Simulation summary

## Au1 Ba1 Mg2 [Cmcm, No. 63]
r²SCAN results
EFG Vzz (Ba): 6.62 ×10²¹ V/m²
EFG asymmetry (Ba): 0.79
modulus of the barium nuclear quadrupole coupling e²Qq/h: 37.8 MHz
position of the highest-frequency peak in the barium NQR spectrum: 20.7 MHz
EFG Vzz (Mg): 1.23 ×10²¹ V/m²
EFG asymmetry (Mg): 0.52

## Al1 Ga5 Y1 [P4/mmm, No. 123]
r²SCAN results
EFG Vzz (Y): 1.32 ×10²¹ V/m²
EFG asymmetry (Y): 0.00
EFG Vzz (Al): -0.81 ×10²¹ V/m²
EFG asymmetry (Al): 0.00
modulus of the aluminum nuclear quadrupole coupling e²Qq/h: 2.88 MHz
position of the highest-frequency peak in the aluminum NQR spectrum: 0.863 MHz